First-principles data

1. BaMgPt2In in I-4m2: SCAN D(E) averaged from about 0.2 eV below to about 0.2 eV above EF 0.457 states/eV per atom
2. LaAg5 in F-43m: HSE06 D(E) averaged from about 0.2 eV below to about 0.2 eV above EF 0.479 states/eV per atom
3. TiAuIn2 in P4/mmm: vdW-DF3-opt1 D(E) averaged from about 0.2 eV below to about 0.2 eV above EF 0.563 states/eV per atom, mean Fermi speed 4.187 10⁵ m/s
4. MgCoGe in P4/nmm: r²SCAN+rVV10 D(E) averaged from about 0.2 eV below to about 0.2 eV above EF 0.469 states/eV per atom